Calculated properties

## hexagonal LaFBr₂ in #194
rVV10 results
formation energy from the elements: -3.02 eV per atom

## cubic ZrRhAs in #216
RPA@r²SCAN results
formation energy from the elements: -1.08 eV per atom

## tetragonal CaIrAl₃ in #107
DFT (LDA) results
formation energy from the elements: -0.54 eV per atom

## In4Ga3P7 in R3m
DFT-PBEsol results
formation energy from the elements: -0.26 eV per atom

## Cs2NaAsCl6 in Fm-3m
r²SCAN+D3(BJ) results
remark: doubtful: it includes the strain energy of another functional's geometry
formation energy from the elements: -1.76 eV per atom

## tetragonal Cs₂MgCl₄ in #139
DFT-r2SCAN results
formation energy from the elements: -2.28 eV per atom

## orthorhombic HfCoZn in #63
OFR2 results
formation energy from the elements: -0.39 eV per atom

## rhombohedral V₂GeO in #160
DFT-HSE06 results
remark: doubtful: the cell isn't fully relaxed
formation energy from the elements: -0.97 eV per atom

## monoclinic Zr₃NbSi₄ in #6
r²SCAN+SOC results
formation energy from the elements: -0.88 eV per atom

## tetragonal CuCd₂AlSe₄ in #121
PET-OMat-S (machine-learned potential) results
formation energy from the elements: -0.61 eV per atom

## monoclinic SrN₃Br in #11
r²SCAN+D3(BJ) results
formation energy from the elements: -0.99 eV per atom

## monoclinic MgSbS₂Br in #12
DFT (LDA) results
remark: doubtful: it includes the strain energy of another functional's geometry
formation energy from the elements: -1.06 eV per atom

## monoclinic ordered In₀.₇₅Ga₀.₂₅Te₀.₅Se₀.₂₅S₀.₂₅ in #8
rVV10 results
formation energy from the elements: -0.40 eV per atom

## tetragonal Cd₄Zn₂Al in #139
DFT-r2SCAN results
formation energy from the elements: 0.16 eV per atom

## orthorhombic YCoSn₂ in #63
MACE-MPA-0 (machine-learned potential) results
formation energy from the elements: -0.47 eV per atom

## hexagonal TaSiC₂ in #186
DFT-r2SCAN results
formation energy from the elements: -0.01 eV per atom

## Cu2GaBSe4 in I-4
SCAN results
remark: doubtful: it includes the strain energy of another functional's geometry
formation energy from the elements: -0.33 eV per atom

## BaSrLuBiO6 in F-43m
BLYP+D3 results
formation energy from the elements: -2.62 eV per atom

## trigonal IrPtCu₂Al₄ in #156
DFT-r2SCAN results
formation energy from the elements: -0.66 eV per atom

## tetragonal Mg₂TaIn in #123
r²SCAN+SOC results
formation energy from the elements: 0.14 eV per atom

## tetragonal Cd₃Be₂SeTe₄ in #119
DFT-r2SCAN results
formation energy from the elements: -0.50 eV per atom

## monoclinic Nb₂WO₈ in #8
DFT-r2SCAN results
formation energy from the elements: -2.67 eV per atom

## orthorhombic Ti₃Co₂IrAl₆ in #65
rev-vdW-DF2 results
formation energy from the elements: -0.56 eV per atom

## tetragonal InGeS in #129
DFT-PBEsol results
formation energy from the elements: -0.11 eV per atom